First-principles data

Calculations on Hf4C2AsS (P-6m2) (+1% [0001] uniaxial strain, lateral dimensions fixed) with r²SCAN yield a density of states within about 0.2 eV of the Fermi level of 0.321 states/eV per atom, an energy relative to the unstrained cell of 1.654 meV/atom and a uniaxial stress, positive in tension of 3.330 GPa.
Calculations on Mo4IrRhCo2 (P4/mmm) with HSE06 yield a density of states within about 0.2 eV of the Fermi level of 0.374 states/eV per atom, a shear modulus (Hill average) of 155.5 GPa, a Young's modulus (Hill average) of 398.6 GPa, an elastic constant C11 of 432.2 GPa, an elastic constant C12 of 289.6 GPa and an elastic constant C13 of 190.0 GPa.
With rev-vdW-DF2, we obtain for 1T'-tantalum(IV) telluride a density of states within about 0.2 eV of the Fermi level of 0.379 states/eV per atom.
With r2SCAN+rVV10, we obtain for SnTe3 (P4/nmm) (starting from the P21/m structure) a density of states within about 0.2 eV of the Fermi level of 0.425 states/eV per atom and an energy relative to the P4/nmm structure of 0.00 meV/atom.
With r²SCAN, we obtain for TiVCSi (P-3m1) (-2.4% uniaxial strain along [0001], other dimensions held) a density of states within about 0.2 eV of the Fermi level of 0.424 states/eV per atom, an energy relative to the unstrained cell of 8.118 meV/atom and a uniaxial stress, positive in tension of -9.456 GPa.
With r2SCAN+D3(BJ), we obtain for 2H-tantalum disulphide (P6_3/mmc) a density of states within about 0.2 eV of the Fermi level of 0.758 states/eV per atom and an energy relative to the P42/mnm structure of -147.2 meV/atom.
Calculations on titanium(II) selenide (TiSe) (Pnma) (+1.6% [001] uniaxial strain, lateral dimensions fixed) with PBEsol yield a density of states within about 0.2 eV of the Fermi level of 0.554 states/eV per atom, an energy relative to the unstrained cell of 2.233 meV/atom and a uniaxial stress, positive in tension of 2.855 GPa.
With PBEsol+SOC, we obtain for UAgP2 (I4/mmm) (remark: doubtful) a density of states within about 0.2 eV of the Fermi level of 1.526 states/eV per atom, a largest spin moment on one atom of 0.679 μB and a largest orbital moment on one atom, in size of 0.861 μB.
Calculations on La3Si2 (P4/mbm) with HSE06 yield a density of states within about 0.2 eV of the Fermi level of 0.854 states/eV per atom.
With PBEsol, we obtain for Ba2IrRhSb2F2 (P-4m2) a density of states within about 0.2 eV of the Fermi level of 0.554 states/eV per atom.
With r2SCAN+rVV10, we obtain for WNi2 (C2/m) a density of states within about 0.2 eV of the Fermi level of 0.808 states/eV per atom.
With PBEsol, we obtain for CuAl2-type AgIn2 (under uniaxial strain of +1.5% in the [110] direction) a density of states within about 0.2 eV of the Fermi level of 0.393 states/eV per atom.